Formula, Method, Remark, Result
vertical BiOCl/PtSSe heterostructure of monolayers, HSE06 with r2SCAN's spin-orbit shift, -, calculated lower sheet's gap 2.11 eV; calculated upper sheet's gap 3.51 eV
Bi (0001) bonded to anti-rutile-type Ti2N (110), r2SCAN+rVV10, -, work of separation 2.24 J/m²; work of adhesion (at most twice the metal's surface energy) 0.622 J/m²; contact angle 0 degrees; spacing 1.49 Å
P31c Si3N4(10-10) on C2/m Ga2O3(100), r2SCAN+rVV10, -, work of separation 1.73 J/m²; shortest distance across 1.60 Å; interface dipole 0.481 eV
SrSnO3–SrTiO3 heterointerface on a (001) AgTaO3 substrate, a dielectric-dependent hybrid + SOC, -, hole barrier from the first layer into the second -1.02 eV; calculated first layer's gap 4.67 eV; calculated second layer's gap 3.44 eV
Fm-3m PbS(110) on Pca21 HfO2(110), r2SCAN+rVV10 with HSE06 band edges, -, valence offset (film less substrate) 2.90 eV; conduction offset (film less substrate) -2.70 eV
InP/Hg0.5Cd0.5S on InP(110), HSE06 + SOC, -, hole barrier from the first layer into the second 0.415 eV; calculated first layer's gap 1.38 eV; calculated second layer's gap 1.16 eV
trigonal Se (10-10) covered by tetragonal WSi2 (101), r2SCAN+rVV10, this method failed a lab check: work of separation, work of separation 1.71 J/m²
"β-SiB3 (010) covered by cubic Ge (100), fit 2", r2SCAN+rVV10, -, shortest distance across 2.04 Å